First-principles data

## near-interface H interstitial at Al2O3 on Al0.25Ga0.75N(0001), interface 1: Ga-polar Al0.25Ga0.75N (0001) vs. amorphous Al2O3, site 5.1 Å inside the Al2O3, bonded to 1 O when charged +1, to 2 Al when charged -1, Fermi level at the Al0.25Ga0.75N valence-band top, with respect to H2 molecules
r2SCAN results
remark: one site in one model; its depth differs with its charge; not checked against measurements
defect formation energy E_f for q = -1: 3.13 eV

## interstitial oxygen near the interface between amorphous HfO2 and the underlying amorphous In3GaZn2O8, 1.0 Å into the amorphous HfO2 from interface 1, bonded to 2 Hf + 1 O + 1 Zn at charge +2, bonded to 1 Hf + 1 In + 1 Zn at charge -2, Fermi level at the VBM of amorphous In3GaZn2O8, against O2 molecules
HISS results
remark: one site in one model; includes a wider rearrangement of the stack; the defect moves or rebonds away from this site; not converged with the cell's size; not checked against measurements
defect formation energy E_f for q = +2: -1.50 eV

## an N vacancy near the interface of SiO2 on the polar faces of Al0.25Ga0.75N, 0.7 Å into the Al0.25Ga0.75N from interface 2, the N face, (000-1), of Al0.25Ga0.75N against SiO2, at a site bonded to 1 Al + 2 Ga + 1 Si, Fermi level at the VBM of Al0.25Ga0.75N, against N2 molecules
HISS results
remark: one site in one model; the defect moves or rebonds away from this site; not checked against measurements
defect formation energy E_f for q = +1: -0.28 eV
defect formation energy E_f for q = 0: 3.82 eV
defect formation energy E_f for q = -1: 8.24 eV

## oxygen vacancy near the interface of (110)-oriented GaAs with HfO2, 0.8 Å into the amorphous HfO2 from interface 1, the upper (110) face of GaAs against HfO2, at a site bonded to 1 Ga + 2 Hf, Fermi level at the VBM of GaAs, against O2 molecules
HISS results
remark: one site in one model; a lower structure may be missing; not checked against measurements
defect formation energy E_f for q = +2: 5.53 eV